DFT results

At the the study of a defect (r²SCAN, against HSE06's band edges, with one trapped carrier's self-interaction removed) level, Be on Al's site in ZnAlON [P41] shows a dopant formation energy ΔE_f at E_F = E_VBM + E_g/2 of 1.77 eV. According to the study of a defect (r²SCAN, against HSE06's band edges), P on S's site in CuGaSnS4 [I-4] has a dopant formation energy ΔE_f at E_F = E_VBM + E_g/2 of 1.24 eV. At the the study of a defect (r²SCAN, against HSE06's band edges, with one trapped carrier's self-interaction removed) level, Zn on Ga's site in KNaGa2O4 [Pc] shows a dopant formation energy ΔE_f at E_F = E_VBM + E_g/2 of 0.63 eV. According to the study of a defect (r²SCAN, against HSE06's band edges, with one trapped carrier's self-interaction removed), a lithium dopant on a zinc site in monoclinic PbMg₄Zn₁₄Sn₃Te₂O₃₂ [C2] has a dopant formation energy ΔE_f at E_F = E_VBM + E_g/2 of 0.62 eV.